DFT results

Crystal & Space group & Method & Result \\
\hline
triclinic RbAg(SO4)2 & #2 & DFT-r2SCAN & average partial charge on rubidium by Bader partitioning 0.92 e; average partial charge on silver by Bader partitioning 1.28 e; average partial charge on sulfur by Bader partitioning 4.03 e; average partial charge on oxygen by Bader partitioning -1.28 e \\
R1 phase of Au3Zn & - & DFT-r2SCAN & DOS at E_F 0.20 per eV per atom \\
Ca2AgZn2P3 & P63/mmc & DFT-r2SCAN & lightness in the CIE L*a*b* color space 68; a* value 0.00; b* coordinate in CIELAB colour space -8; chroma C* 8 \\
monoclinic C22H17P & #4 & r²SCAN + SOC & E_g (r2SCAN+SOC) 1.97 eV \\
orthorhombic PtGeTe & #31 & DFT-HSE06 & computed bandgap 0.0 eV \\
C7H4CuNS2 & I-4 & r²SCAN+rVV10 & formation energy from the elements 0.0 eV/atom \\
tetragonal La2MgPt3Zn4 & #115 & DFT-r2SCAN & reflectance (λ = 450 nm) 41 %; reflectance (λ = 550 nm) 53 %; reflectance (λ = 633 nm) 63 %; reflectance (λ = 650 nm) 64 % \\
orthorhombic Y(SeO3)Cl & #62 & DFT-r2SCAN & number of electrons in occupied 4d states per Y atom 1.2; occupied Y 4d band centre relative to the VBM -2.62 eV; number of electrons in occupied 4p states per Se atom 2.1; occupied Se 4p band centre relative to the VBM -4.54 eV; number of electrons in occupied 3p states per Cl atom 5.5; occupied Cl 3p band centre relative to the VBM -1.15 eV \\
triclinic Y6PdBr10 & #2 & r²SCAN+rVV10 & stiffness coefficient c45 2.8 GPa; stiffness coefficient c46 -1.7 GPa; stiffness coefficient c56 -0.5 GPa \\
tetragonal Ca2La2Sb2N & #139 & r²SCAN+rVV10 & number of electrons in occupied 5p states per Sb atom 4.2; band center ε_5p − E_F of occupied Sb states -2.74 eV; number of electrons in occupied 2p states per N atom 4.5; band center ε_2p − E_F of occupied N states -3.01 eV \\
orthorhombic Li5AsS4Br2 & #38 & DFT-r2SCAN & m_e*[010] 0.79 m_e; m_e*[100] 1.6 m_e; electron effective mass along c 4.0 m_e \\
Sr2MnGaO5 & Fmmm & r²SCAN+U & number of electrons in occupied 3d states per Mn atom 4.9; occupied Mn 3d band centre relative to the VBM -3.33 eV; number of electrons in occupied 4s states per Ga atom 0.5; occupied Ga 4s band centre relative to the VBM -4.97 eV; number of electrons in occupied 4p states per Ga atom 0.8; occupied Ga 4p band centre relative to the VBM -2.74 eV \\
RbY2Cu3S5 & Cmcm & DFT-r2SCAN & valence-band separation E_v1 − E_v2 0.00 eV \\
tetragonal K4Ru2OF10 & #139 & DFT-r2SCAN & average partial charge on potassium by Bader partitioning 0.91 e; average partial charge on ruthenium by Bader partitioning 2.04 e; average partial charge on oxygen by Bader partitioning -0.83 e; average partial charge on fluorine by Bader partitioning -0.69 e \\
Ta2WMo2Si3 & Ibam & DFT-r2SCAN & lightness in the CIE L*a*b* color space 79; a* value 1; b* coordinate in CIELAB colour space 1; chroma C* 1 \\
trigonal CaHfTeO6 & #163 & DFT-r2SCAN & formation energy from the elements -2.5 eV/atom \\